First-principles data

Calculations on C₃NTi₄(112̄0) surface (space group R3̄m) (4.5 Å film) with DFT-r2SCAN yield a work function of 3.9 eV.
With DFT (LDA), we obtain for an ultrathin sheet of manganese thiogallate (remark: doubtful) a work function of 5.8 eV.
With DFT-PBE, we obtain for Cr3S4-type FeS₄Ti₂(001) surface (5.3 Å film) a work function of 4.4 eV.
With DFT-r2SCAN, we obtain for ordered Zr₀.₅Hf₀.₅N(110) surface (space group P4/mmm) (11.3 Å film) a work function of 2.2 eV.
With DFT-PBEsol, we obtain for WC-type tantalum mononitride(112̄0) surface (4.4 Å film) a work function of 4.2 eV. Measurements on TaN (phase not stated) find a work function of 4.3 eV (film, approximate, gate metal).
Calculations on a thin (001)-oriented layer of Ge₂Si₄Ta₃ (about 13 Å thick ({0001} on the underlying hexagonal axes), with Sn for the outermost Si) with DFT-PBEsol yield a work function of 4.0 eV.
With DFT-PBEsol, we obtain for a thin (100)-oriented layer of Al₆In (about 14 Å thick ({221} on the underlying cubic axes), with Sn for the outermost Al) a work function of 4.1 eV.
With DFT (LDA), we obtain for the (001) surface of rock-salt ZrN (space group Fm-3m) (11.4 Å film) a work function of 2.7 eV. In the lab, ZrN (Fm-3m) shows a work function of 3.9 eV.
With DFT-r2SCAN, we obtain for elemental silver(001) surface (16.0 Å film) a work function of 4.2 eV. Measurements on it find a work function of 4.64 eV (fcc, single crystal, (001) face).
With DFT-r2SCAN, we obtain for ordered Sn₁.₅Ge₀.₅C(112̄0) surface (space group P3m1) (5.7 Å film) a work function of 4.4 eV.
With DFT-PBE, we obtain for the (100) surface of Mo2CoS4 (space group C2/m) (5.5 Å film) a work function of 3.8 eV.
With DFT (LDA), we obtain for the (001) surface of GaNb4Se8 (space group F-43m) (5.2 Å film) a work function of 5.0 eV.
With DFT-PBE, we obtain for HfMoN₂(112̄0) surface (space group P6̄m2) (7.3 Å film) a work function of 4.1 eV.
With DFT-PBEsol, we obtain for dimanganese phosphide(101̄0) surface (space group P6̄2m) (5.2 Å film) a work function of 4.4 eV.
Calculations on HfO₄W(010) surface (space group Cmmm) (3.5 Å film) with DFT-r2SCAN yield a work function of 4.8 eV.
With rev-vdW-DF2, we obtain for MnP-type palladium monosilicide(010) surface (space group Pnma) (5.2 Å film) a work function of 4.7 eV.
With revPBE, we obtain for the (10-10) surface of AlCu (space group R-3m) (5.6 Å film) a work function of 4.1 eV.
Calculations on the (001) surface of Ni3Al4 (space group C2/m) (13.6 Å film) with DFT-PBEsol yield a work function of 4.5 eV.
Calculations on CrB-type niobium monoboride(001) surface (9.5 Å film) with vdW-DF-C09 yield a work function of 3.4 eV. When NbB (Cmcm) is measured, the work function is 3.58 eV (extrapolated to 0 K from linear high-temperature dependence).
Calculations on ordered HfTa₀.₅Nb₀.₅C₂(110) surface (space group P4/mmm) (9.1 Å film) with DFT-PBE yield a work function of 3.5 eV.
Calculations on orthorhombic nickel monosilicide(001) surface (space group Pnma) (5.5 Å film) with DFT-r2SCAN yield a work function of 4.3 eV. In experiments on NiSi (Pnma), the work function is 4.82 eV.
With DFT-PBE, we obtain for an ultrathin sheet of ordered HfSTe₀.₇₅Se₀.₂₅ a work function of 5.0 eV.
Calculations on a thin (110)-oriented layer of BaMg₂N₂ (about 11 Å thick (on the ordered crystal's own axes), with Sr for the outermost Ba) with PBE+D3(BJ) (remark: doubtful) yield a work function of 3.0 eV.
With MS2, we obtain for GeSi₃TaW(010) surface (space group Amm2) (4.6 Å film) a work function of 4.5 eV.
Calculations on C₃Si₂Ta(112̄0) surface (space group P3m1) (9.5 Å film) with DFT (LDA) yield a work function of 4.3 eV.
Calculations on Pd₅PtSi₃(010) surface (space group Amm2) (22.4 Å film) with PW91 yield a work function of 4.6 eV.
Calculations on aluminum(111) surface (6.9 Å film) with WC yield a work function of 3.9 eV. Experimentally, it has a work function of 4.3 eV (single crystal, (111) face).
Calculations on hexagonal-diamond germanium(0001) surface (13.4 Å film, hydrogen-capped) with DFT-PBE yield a work function of 4.3 eV.
Calculations on an ultrathin sheet of SeTeV (space group P3̄m1) (2 layers) with PBE+D3(BJ) yield a work function of 4.8 eV.
Calculations on CHfN₂Zr₂(010) surface (space group Imm2) (9.1 Å film) with DFT-PBEsol yield a work function of 2.6 eV.
Calculations on AuCuSn₂(112̄0) surface (space group P312) (3.7 Å film) with DFT-PBEsol yield a work function of 4.4 eV.
Calculations on a thin (100)-oriented layer of molybdenum disilicide (about 8 Å thick, with W for the outermost Mo) with DFT-r2SCAN yield a work function of 5.0 eV.